Calculated properties

Within r2SCAN+rVV10, a (111) slab in vacuum with 3 cation layers cut from bulk rhombohedral HfO2 (space group R3) (indices referred to a 5.1 × 5.1 × 5.1 Å cell, clean surfaces, faces labeled by the as-cut polarization) (remark: not checked against measurements; the film left that phase as it relaxed, and what it became depends on the search) is found to have a mean d(M–O_3c) at the P⁺ surface of 2.21 Å, an average net atomic charge (Bader) of oxygen with 3 cation neighbors at the polarization's positive face of -1.35 e, a mean d(M–O_4c) at the P⁺ surface of 2.18 Å and an average net atomic charge (Bader) of oxygen with 4 cation neighbors at the polarization's positive face of -1.34 e.

an isolated slab with 5 metal-atom layers built from bulk Fm-3m ZrO2 in the (111) orientation (2 H2O(ads) per side per cell, cell area 45 Å²) was studied in r2SCAN+rVV10 (remark: not checked against measurements; the film left that phase as it relaxed, and what it became depends on the search; sensitive to the arrangement of H), where its avg. O bond length (O CN = 3, higher-E_vac side) equals 2.14 Å, its Bader charge averaged over O atoms bound to 3 cations on the face of higher vacuum level equals -1.33 e, its avg. O bond length (O CN = 4, higher-E_vac side) equals 2.26 Å, its Bader charge averaged over O atoms bound to 4 cations on the face of higher vacuum level equals -1.35 e, its average cation–OH bond length for OH coordinated to 1 cation on the higher-vacuum-level face equals 2.01 Å and its average Bader charge q(OH) at sites with 1 nearest-neighbour cation on the face of higher vacuum level equals -0.65 e.

a free-standing (111) film of 5 cation layers cut from monoclinic (P21/c) Hf0.5Zr0.5O2 (Hf and Zr in alternate planes, with 5 H2O taken up on each face per 49 Å² cell) was studied in r2SCAN+rVV10 (remark: not checked against measurements; some molecules are loosely bound and turn easily; sensitive to the arrangement of H), where its avg. O bond length (O CN = 3, higher-E_vac side) equals 2.11 Å, its Bader charge averaged over O atoms bound to 3 cations on the face of higher vacuum level equals -1.31 e, its avg. O bond length (O CN = 4, higher-E_vac side) equals 2.18 Å, its Bader charge averaged over O atoms bound to 4 cations on the face of higher vacuum level equals -1.35 e, its average cation–OH bond length for OH coordinated to 1 cation on the higher-vacuum-level face equals 2.14 Å and its average Bader charge q(OH) at sites with 1 nearest-neighbour cation on the face of higher vacuum level equals -0.69 e.

Within r2SCAN+rVV10, an isolated ZnO(11-20) slab of 10 cation planes built from the P6_3mc wurtzite phase (1 H2O(ads) per side per cell, cell area 29 Å²) (remark: not checked against measurements) is found to have a ⟨M–O⟩ bond length of 3-coordinated surface O atoms of 1.93 Å, an average Bader charge of surface O_3c of -1.25 e, a mean cation–H2O bond distance for 1-fold coordinated H2O at the surface of 2.05 Å and an average net charge from Bader analysis of surface H2O coordinated to 1 metal center of 0.03 e.